Calculated properties

Within r2SCAN+rVV10, the etch step (*NH)(*O)2SiF + HF(g) + H2O(g) → (*NH)(*O)SiF2 + *OH + H2O(g) (HF breaking the Si-O back bond, with H2O as the proton's relay; NH in place of one of the site's O neighbours) on α-cristobalite SiO2(101) at a single-silanol coverage of 4.9 groups/nm² (supercell cross-section 1.63 nm²) (remark: not checked against measurements) is found to have an energy change on co-adsorbing the two unreacted molecules (negative means bound) of -1.28 eV, an E_rxn (non-interacting products minus non-interacting reactants) of 0.15 eV, a reaction energy from separated reactants to separated products at the most favorable site found of -0.42 eV and an energy change on forming the adsorbed products from the separated reactants of -0.58 eV.